Simulation summary

Y4RhCl5 [C2/m]
functional: r2SCAN+rVV10
mean Bader charge (Y): 1.75 e
mean Bader charge (Rh): -2.85 e
mean Bader charge (Cl): -0.83 e

PbSb2Te4 [R-3m, No. 166]
functional: r2SCAN+rVV10
mean Bader charge (Pb): 0.70 e
mean Bader charge (Sb): 0.62 e
mean Bader charge (Te): -0.49 e

ordered Ba0.5Ca0.5Pd [Amm2, No. 38]
functional: r²SCAN
field gradient Vzz (Ba): 1.62 ×10²¹ V/m²
field gradient's asymmetry (Ba): 0.94
quadrupole coupling size (Ba): 9.22 MHz
highest NQR line (Ba): 5.25 MHz
field gradient Vzz (Ca): -1.70 ×10²¹ V/m²
field gradient's asymmetry (Ca): 0.51

LaCoN3 [Cmmm]
functional: r²SCAN
mean Bader basin volume (La): 18.7 Å³
mean Bader basin volume (Co): 11.9 Å³
mean Bader basin volume (N): 11.3 Å³

Pd7Bi2Te2 [C2/m, No. 12]
functional: r²SCAN
mean Bader charge (Pd): -0.22 e
mean Bader charge (Bi): 0.64 e
mean Bader charge (Te): 0.13 e

Sr4MgIn [P4/mmm]
functional: r²SCAN
states at the Fermi level per eV per atom of its element (Sr 4d): 0.54
states at the Fermi level per eV per atom of its element (In 5s): 0.040
states at the Fermi level per eV per atom of its element (In 5p): 0.54

Bi3InS6 [P2_1/m, No. 11]
functional: r2SCAN+rVV10
electron mass (along b): 0.34 m_e
electron mass (at 8° from the normal to the ab plane): 0.59 m_e
electron mass (at 8° from a): 0.76 m_e

UTiBr6 [C2/m, No. 12]
functional: r2SCAN+U+rVV10
calculated least direct gap: 0.51 eV
calculated band gap with spin-orbit coupling: 0.53 eV

Nb5ZnSb2 [I4/mcm, No. 140]
functional: r²SCAN
resistivity times mean free path along worst axis: 25.3 ×10⁻¹⁶ Ω m²

Mn3Cr3O8 [C2/m]
functional: r2SCAN+U
net moment: 0.0 μB per atom

K2CrCl3F [Immm, No. 71]
functional: r2SCAN+U shifted to the HSE06 gap
refractive index at long wavelengths: 1.63
electronic permittivity: 2.67
refractive index at 589 nm: 1.67
birefringence at long wavelengths: 0.150
birefringence at 589 nm: 0.205
Abbe number: 20

CaY2Si6 [P6/mmm]
functional: r²SCAN
width of hyperbolic range: 0.00 eV
mean interband ε2 from 800 to 2500 nm: 46

BaBe2MnF8 [C2/m, No. 12]
functional: r2SCAN+U
electron mass (at 20° from the normal to the bc plane): 0.57 m_e
electron mass (along b): 0.59 m_e
electron mass (at 20° from c): 0.66 m_e

RbI2 [I4/mmm, No. 139]
functional: r2SCAN+rVV10
electrons per atom (filled shells, Rb 4p): 6.0
band centre from the valence band top (filled shells, Rb 4p): -10.14 eV
electrons per atom (filled shells, I 5p): 5.4
band centre from the valence band top (filled shells, I 5p): -1.42 eV

Ba2Zn3Si [Fmmm, No. 69]
functional: r²SCAN
volume: 28 Å³ per atom

BaPd2SnS4 [C2, No. 5]
functional: r²SCAN
field gradient Vzz (Ba): 5.55 ×10²¹ V/m²
field gradient's asymmetry (Ba): 0.20
quadrupole coupling size (Ba): 31.6 MHz
highest NQR line (Ba): 15.9 MHz
field gradient Vzz (Sn): 10.9 ×10²¹ V/m²
field gradient's asymmetry (Sn): 0.87